| crystal | space group | case | theory | remark | result |
|---|---|---|---|---|---|
| reaction SiH2I2* → SiHI2* + H* on Si-terminated IrSi(011) (axes b < a < c) precovered with 2.5 CH2CHCH2 per nm² | - | 1.57 nm² surface supercell | harmonic transition-state theory on optB88-vdW//rev-vdW-DF2 | the same calculation in rev-vdW-DF2 missed its lab check on clean surfaces' barriers | log10 of the reactive sticking probability at 300 °C, assuming no blocking by the layer -2.2 |
| the reactant complex of the gas-phase reaction MoO2Br2 + Si(NH2)4 → MoO2(NH2)Br + SiBr(NH2)3 | - | singlet; second reactant: a molecular model of an amino group; surface modeled: silicon nitride | ωB97X-D3(BJ) | - | ΔS(298 K, 1 bar) relative to separated reactants -186.5 J/(mol K); length of the additional Mo-N bond between the two reactants 2.39 angstrom; bond order (Mayer) of the additional Mo···N bonding interaction between the reactants 0.34; Σq_Hirshfeld (atoms of reactant 1) -0.29 e |
| Si dangling bond (backed by three Si) with added NH₂ near the Al₂O₃/Si(001) interface | - | 0.9 Å beneath the top (001) surface of Si in contact with Al₂O₃, interface 1 | DFT (r2SCAN) | one site in one model; the passivant also bonds to other atoms; its depth differs with its charge; this method missed its lab check | length of the N-H bond, charge 0 1.024 angstrom; harmonic N-H stretch frequency at charge 0 3321 1/cm; anharmonic N-H stretch vibration wavenumber, q = 0 3117 1/cm; harmonic vibrational frequency of the N-D stretch, charge 0 2426 1/cm; anharmonic stretch wavenumber of the N-D bond, charge 0 2318 1/cm |
| non-crystalline In–Ga–Zn oxide with [In]:[Ga]:[Zn] = 1:1:2 | - | Ga atom (bonded to 4 O; 3.72 Å from the defect) at interstitial H (charge -1; as H on metal; nearest metals Zn at 1.6 Å, Ga at 1.7 Å, Ga at 3.5 Å, In at 3.5 Å and In at 3.6 Å) | DFT (r2SCAN) | such values missed their lab check; a learned potential made the glass; usually not the lowest form at this charge; the sign means little, as η is near 1 | nuclear quadrupole coupling constant C_Q of ⁷¹Ga 15.8 MHz; quadrupolar asymmetry parameter ηQ 0.90 |
| alpha-alumina | - | interstitial rhodium, charge +2, spin 1/2, about Ci symmetry, nucleus: Rh with 6 O at 2.01 to 2.16 Å and 2 Al at 2.27 to 2.28 Å, part of the defect and with the most spin | hybrid DFT (HSE06) | transition-metal guests' couplings missed their lab check; the orbital term is left out, and may be large | isotropic ¹⁰³Rh hyperfine coupling a 42.9 MHz; anisotropic ¹⁰³Rh hyperfine constant b (A∥ = a + 2b) -25.0 MHz |
| heavily silicon-doped InAlP₂ (P-4m2) with 12.5% indium-site substitution (1.4×10²¹ cm⁻³) | - | chemically ordered alloy, periodic neutral impurities, r2SCAN lattice of the undoped host, spin-orbit coupling neglected | DFT (r2SCAN) | not checked against measurements | relative band velocity at EF (doped/undoped, with the dopant-array band-folding correction) 0.99; unfolded spectral weight at the Fermi wave vector kF 84 %; Si contribution to the band at the Fermi level 8.2 %; band weight on replaced host atom (undoped, at FS) 5.8 % |
| C2/m β-Ga₂O₃ as a free-standing (100) film of 6 cation layers | - | 12.2 × 3.0 × 5.8 Å indexing cell, p(2×1), bare, 2 Mg_Ga with 1 V_O per 35 Å² cell, dopants away from both surfaces in the middle layers | r2SCAN on r2SCAN+rVV10 geometries | not checked against measurements | solution energy (taking up rock-salt MgO and giving off β-Ga2O3) 0.974 eV per Mg; magnitude of the dopant-induced change in the vacuum potential step across the slab 0.15 eV |
| zinc-blende InP | F-43m | Mg on In's site next to a vacancy of P, charge +1, spin 1/2, about C3v symmetry, nucleus: Mg with 3 P at 2.46 Å, part of the defect, 4.65 Å from the atom with the most spin | PBEsol on HSE06 geometries | this charge is never the stable one; the isotropic part lacks core polarization | ²⁵Mg isotropic hyperfine coupling constant -0.52 MHz; anisotropic ²⁵Mg hyperfine coupling constant b (A∥ = a + 2b) -0.30 MHz |
| antiferrodistortive strontium titanate | - | complex of magnesium substituting for titanium and interstitial hydrogen, charge 0, spin 1/2, about C1 symmetry, nucleus: O with 2 Ti at 1.95 to 1.98 Å and 3 Sr at 2.61 to 2.77 Å, 2.68 Å from the atom with the most spin | hybrid DFT (HSE06) | this charge is never the stable one; some of the distortion may be the host's own | ¹⁷O hyperfine coupling (Axx + Ayy + Azz)/3 -8.70 MHz; uniaxial hyperfine constant b of the oxygen-17 nucleus (A∥ = a + 2b) -9.08 MHz; CQ(¹⁷O) -1.51 MHz; electric field gradient asymmetry parameter 0.70; integrated spin magnetization in the atom's Voronoi volume 0.051 electrons; Ns↑ − Ns↓ in the atom's PAW sphere 0.001 electrons |
| an In dangling bond (backed by two P and one O) near the interface of HfO2 on In-terminated InP(001) | - | 1.0 Å into the InP from interface 2, the lower cation-terminated (001) face of InP against HfO2, Fermi level at the VBM of InP, against H2 molecules | hybrid DFT (HSE06) | one site in one model; the carrier is trapped on other atoms nearby; not checked against measurements | defect formation energy from the H-passivated site, charge state -1 1.85 eV |
| Ni(CH3C(CH2)CH3)Cl adsorbed on Al-terminated NiAl(100) | - | - | rev-vdW-DF2 | this method missed its lab check; a bond is so stretched that an adsorbate may be little more than its pieces | formation energy relative to Ni(s), CH₄(g), HCl(g) and H₂(g) -0.31 eV |
| hydroxylated m-ZrO₂(-111) slab carrying 4.5 bridging OH groups per square nanometre | - | reaction O-H* + Ta(NMe2)5 → O-Ta(NMe2)4* + HNMe2 (first ligand exchange), 1.33 nm² surface cell | HSE06-D3(BJ)//r2SCAN+rVV10 | r2SCAN+rVV10 missed its lab check on barriers | energy barrier relative to the adsorbed reactants 0.23 eV; energy of the activated complex with the isolated reactants taken as zero -1.55 eV; reverse barrier height measured from the adsorbed product state 1.09 eV |
| Ge–Si bond oxidation in GeH₂(SiH₃)-SiH₃ (SiGe cluster model) by aqueous H₂O₂ | - | stepwise oxidative pathway, 1 M etchant, 4 added explicit waters | LC-ωPBE-D3(BJ)/SMD//B3LYP-D4 | this method missed its lab check; ωB97M-V's barriers for Ge and SiGe are far above those from measured etch rates | free energy of activation ΔG_act (25 °C, max. rise from reactants or any prior minimum) 134.1 kJ/mol; per-bond log10 TST rate (rate in s⁻¹) for 1 M etchant at T = 25 °C -10.7 |
| water-induced W–O bond scission in aqueous WO₂(OH)-OWO₂OH (a molecular model of WO₃) | - | model with 4 extra explicit waters, bond hydrolysis in pure water | ωB97M-V/SMD//B3LYP-D4 | this method missed its lab check; includes the metal's uptake of water; the metal may hold too few waters; forms with a further bridge, which can be much lower, were left out | electronic complexation energy (reactant complex minus separated reactants) -135.3 kJ/mol; ΔE_elec(TS, W–O cleavage) vs. separated reactants -84.7 kJ/mol; electronic energy of the post-reaction complex with respect to the separated reactants -102.2 kJ/mol |
| Cl in place of Al at the metastable CSL interface of NiAl (110) and N-terminated wurtzite (B4) AlN (000-1) | - | solute on an Al site 1.4 Å from the interface, one per 0.93 nm², 8:11 cell match, 12.4° rotation, AlN strain 3.7% and -2.7% | DFT (r2SCAN) | not checked against measurements; an idealized interface, with no sites tried inside the AlN; the clean interface may be only metastable | ΔE_seg from a substitutional site in bulk NiAl (negative = attractive) -2.35 eV |
| beta-Ga2O3 | C2/m | Fe on Ga's site next to In on Ga's site, charge 0, spin 5/2, on the Ga site with 6 O at a mean 2.00 Å and the Ga site with 6 O at a mean 2.00 Å, about C1 symmetry, nucleus: O with 3 Ga at 1.86 to 2.09 Å and 1 Fe at 2.07 Å, 2.07 Å from the atom with the most spin | r2SCAN on HSE06 geometries | - | CQ(¹⁷O) -2.62 MHz; integrated spin magnetization in the atom's Voronoi volume 0.094 electrons |